Computed values

With DFT-PBEsol, we obtain for Ge13Si (R3m) an E_form of 0.01 eV atom⁻¹.

Calculations on the (001) surface of WMo2 (Fmmm) (6.7 Å film) with DFT-PBEsol yield a density of electronic states g(E) within roughly 0.2 eV on either side of the Fermi level of 0.962 states/eV per atom.

With MACE-MPA-0 (machine-learned potential), we obtain for neutral Si_{Ni} (site 2 of 3) in platinum nickel silicide (PtNi3Si4) (Pm, #6) (32-atom supercell, referenced to the pure elements) a formation enthalpy of 2.25 eV.

Calculations on the (100) surface of HfNiGe2 (Pmn21) (7.8 Å film) with DFT-PBE yield an electron work function of 4.16 eV.

Calculations on neutral V_{Ti} (site 2 of 2) in ordered Hf0.25Ti0.75N (R-3m, #166) (32-atom supercell, referenced to the pure elements) with DFT (LDA) (remark: doubtful: it includes the strain energy of another functional's geometry) yield a formation enthalpy of 4.67 eV.

Calculations on Hf3 S4 Se2 (Cm, #8) with PBE+D3(BJ) yield an E_form of -1.58 eV atom⁻¹.

With r2SCAN+rVV10, we obtain for the (11-20) facet of zirconium tungsten titanium carbide (ZrWTi2C4) (R-3m, #166) (7.8 Å thin film) an electron work function of 3.89 eV.

With PET-OMat-S (machine-learned potential), we obtain for Sn_{Al} (site 3 of 5) in ordered W0.5Mo0.5Al5 (P312, #149) (1-in-30 replacement) an energy of substitution of 1.20 eV.

Calculations on Cl_{S} (site 2 of 4) in ordered ZnS0.8Se0.2 (R3m, #160) (Cl doping level: 6.25%) with DFT-PBE yield a calculated largest energy gap near the Fermi level of 1.452 eV and a calculated HOMO-LUMO gap of 0.000 eV.

Calculations on neutral Cu_{i} in Cd1 S4 Te1 Zn4 (Cm, #8) (30-atom supercell, referenced to the pure elements) with DFT-PBE yield a formation enthalpy of 2.08 eV.

Calculations on neutral V_{Nb} (site 2 of 2) in lanthanum yttrium niobium oxide (LaYNb2O8) (C2, #5) (24 atoms/cell) with DFT-PBE yield a mean radial shift ⟨Δr⟩ of the defect's first neighbours (negative if inward) of 0.323 angstrom and a maximum host-atom displacement of 0.529 angstrom.

With DFT-PBE, we obtain for N_{O} (site 1 of 6) in magnesium zinc oxide (MgZn5O6) (P3m1, #156) (1-in-24 replacement) a lattice parameter along the a axis of 3.273 angstrom, a lattice parameter c of 16.05 angstrom, a mean distance between the dopant and its 4 nearest neighbours of 2.014 angstrom and a relative change in volume per atom of 0.407 %.